trigonal InGa2Al3N6 (P3m1, trigonal), -2.25% biaxial strain in the (0001) plane, other dimensions held by PBEsol (remark: doubtful) => static dielectric constant 9.6
CaInAsS (R3m) by PBEsol (remark: doubtful) => static dielectric constant 13.4
trigonal Cu2GaScO4 (P-3m1, trigonal) by PBEsol => static dielectric constant 12.0
rhombohedral hexalithium uranate (R-3m, rhombohedral), +1% biaxial strain in the (0001) plane by PBEsol => static dielectric constant 7.0
hexagonal Zn3S2Se (P6_3mc, hexagonal), at 4 GPa by PBEsol => static dielectric constant 8.8
Cs2UO2Cl4 (C2/m), +3% biaxial strain in the (010) plane by PBEsol => static dielectric constant 8.0
anti-CdCl2-type cesium oxide, -1.5% biaxial strain in the (0001) plane by PBEsol => static dielectric constant 11.4
orthorhombic Sc2AlN3 (Cmc2_1, orthorhombic) by PBEsol (remark: doubtful) => static dielectric constant 21.3
CdAl2O4 (R3m) by r²SCAN+D3(BJ) => static dielectric constant 13.2
tetragonal yttrium oxytelluride (I4/mmm, tetragonal), -1% biaxial strain in the (110) plane by r2SCAN => static dielectric constant 21.5
orthorhombic KCNTe (Pbcm, orthorhombic) by PBEsol => static dielectric constant 7.6
monoclinic calcium pyroantimonate (P2_1, monoclinic) by PBEsol (remark: doubtful) => static dielectric constant 18.6